| crystal | case | method | remark | O 1s binding energy (referenced to the vacuum level of the adsorbate-free surface, calibrated to one measured line) [eV] | O 1s relative binding energy (substrate line set to zero) [eV] |
|---|---|---|---|---|---|
| bare (001) surface of monoclinic HfO2 | O atom (bonded to C and Al, and to Hf of the surface) of intact adsorbed AlMe2(OiPr), coverage 0.95 per nm² | PBEsol ΔSCF on r2SCAN+rVV10 geometries | its lab check passed, but had no case like this; the surface is metastable, as it has a lower form; at best metastable, as a reacted form is lower; a bond of the surface opens | 537.63 | 1.44 |